{"compound": "Mg1 O2 Zn1", "space_group": "Pmc2_1, No. 26", "system": "(1 0 0) facet, outermost layer MgO, subsurface ZnO, from the bulk band edges", "method": "HSE06 hybrid DFT", "ionization potential (IP) [eV]": 6.3}
{"compound": "AgBiCr4O14", "space_group": "I4", "system": "(100) surface, ending in O over O, half a plane of O and Cr, from the bulk band edges", "method": "HSE06 hybrid DFT", "ionization potential (IP) [eV]": 9.2}
{"compound": "Ag2 Ba2 Co1 O2 Se2", "space_group": "I4/mmm, No. 139", "system": "(1 0 5) facet, outermost layer half a plane of O, subsurface Ag, from the bulk band edges", "method": "r2SCAN meta-GGA", "ionization potential (IP) [eV]": 4.4}
{"compound": "Al2 As1 Sb1", "space_group": "I-42d, No. 122", "system": "(0 0 1) facet, outermost layer half a plane of Al, subsurface SbAs, from the bulk band edges", "method": "HSE06 hybrid DFT", "ionization potential (IP) [eV]": 5.7}
{"compound": "NaGdSe2", "space_group": "R-3m", "system": "(10-14) surface, ending in NaGdSe2 over NaGdSe2, from the bulk band edges", "method": "r2SCAN+rVV10", "ionization potential (IP) [eV]": 5.3}
{"compound": "O4 Ta1 V1", "space_group": "P2_1/c, No. 14", "system": "(1 0 -1) facet, outermost layer 2 O, subsurface TaV, from the bulk band edges", "method": "r2SCAN+U", "ionization potential (IP) [eV]": 6.5}
{"compound": "orthorhombic MgSiN2", "space_group": "Pna21", "system": "(110) surface, ending in MgN over Mg, from the bulk band edges", "method": "r2SCAN meta-GGA", "ionization potential (IP) [eV]": 5.1}
{"compound": "As1 Ca1 O5 Sc1", "space_group": "C2/c, No. 15", "system": "(1 1 0) facet, outermost layer O, subsurface CaOAs, from the bulk band edges", "method": "r2SCAN meta-GGA", "ionization potential (IP) [eV]": 7.2}
{"compound": "B1 P1 Si2", "space_group": "I-42d, No. 122", "system": "(1 0 1) facet, outermost layer P, subsurface Si, from the bulk band edges", "method": "HSE06 hybrid DFT", "ionization potential (IP) [eV]": 5.8}
{"compound": "Mg2 Ni1 O8 Ta2", "space_group": "C2/c, No. 15", "system": "(1 0 0) facet, outermost layer Mg, subsurface O, from the bulk band edges", "method": "r2SCAN+U", "ionization potential (IP) [eV]": 5.9}
{"compound": "La1 P3 Sr3", "space_group": "P2_13, No. 198", "system": "(1 0 0) facet, outermost layer half a plane of P, subsurface SrLa, from the bulk band edges", "method": "HSE06 hybrid DFT", "ionization potential (IP) [eV]": 3.8}
{"compound": "Ir4Ge5", "space_group": "P-4c2", "system": "(104) surface, ending in Ge over Ge and Ge, from the bulk band edges", "method": "r2SCAN meta-GGA", "ionization potential (IP) [eV]": 4.6}
{"compound": "Ir1 O9 V3", "space_group": "C2/c, No. 15", "system": "(1 0 -1) facet, outermost layer O, subsurface O, from the bulk band edges", "method": "r2SCAN+U", "ionization potential (IP) [eV]": 7.1}
{"compound": "Ge2 Nb2 Ru3", "space_group": "R3m, No. 160", "system": "(01-15) facet, outermost layer Ge, subsurface Ru and Nb, from the bulk band edges", "method": "r2SCAN meta-GGA", "ionization potential (IP) [eV]": 4.6}
{"compound": "F5 O1 Sn2", "space_group": "C2/m, No. 12", "system": "(1 1 -1) facet, outermost layer F, subsurface SnO, from the bulk band edges", "method": "HSE06 hybrid DFT", "ionization potential (IP) [eV]": 9.1}
{"compound": "C16H26Cu2N4O12", "space_group": "P-1", "system": "(010) surface, ending in H (out of H2O) over half a plane of H, C, HO (out of H2O) and H, from the bulk band edges", "method": "r2SCAN+rVV10", "ionization potential (IP) [eV]": 4.8}
{"compound": "Sr6TiO8", "space_group": "Fm-3m", "system": "(100) surface, ending in Sr2TiO4 over O, from the bulk band edges", "method": "r2SCAN meta-GGA", "ionization potential (IP) [eV]": 4.4}
{"compound": "Mo1 N2 O8", "space_group": "P2_1/c, No. 14", "system": "(1 0 -1) facet, outermost layer half a plane of O, subsurface N, 2 O, O, Mo, O, half a plane of O and 2 O, from the bulk band edges", "method": "r2SCAN+rVV10", "ionization potential (IP) [eV]": 8.6}
{"compound": "As2 O11 Te3", "space_group": "P-1, No. 2", "system": "(0 1 0) facet, outermost layer O, subsurface Te, half a plane of O and As, from the bulk band edges", "method": "r2SCAN+rVV10", "ionization potential (IP) [eV]": 6.7}
{"compound": "As2 S6 Sn1 Tl2", "space_group": "P-3, No. 147", "system": "(10-11) facet, outermost layer S, subsurface Tl, from the bulk band edges", "method": "HSE06 hybrid DFT", "ionization potential (IP) [eV]": 6.2}
{"compound": "BaSrMnSe3", "space_group": "Pnma", "system": "(100) surface, ending in Sr over Se, Ba, Se, Mn and Se, from the bulk band edges", "method": "HSE06 hybrid DFT", "ionization potential (IP) [eV]": 3.3}
{"compound": "Cu2 Mn1 S4 Si1", "space_group": "Pmn2_1, No. 31", "system": "(1 1 0) facet, outermost layer MnS, subsurface CuS, from the bulk band edges", "method": "r2SCAN meta-GGA", "ionization potential (IP) [eV]": 5.2}
{"compound": "Sc1 Sr1 Te4 Y1", "space_group": "P2/m, No. 10", "system": "(0 0 1) facet, outermost layer half a plane of Sr, subsurface 2 Te, from the bulk band edges", "method": "r2SCAN+rVV10", "ionization potential (IP) [eV]": 2.6}
{"compound": "F2 K1 N1 O1", "space_group": "Pnma, No. 62", "system": "(0 0 1) facet, outermost layer O, subsurface N, 2 F, K and O, from the bulk band edges", "method": "r2SCAN meta-GGA", "ionization potential (IP) [eV]": 7.0}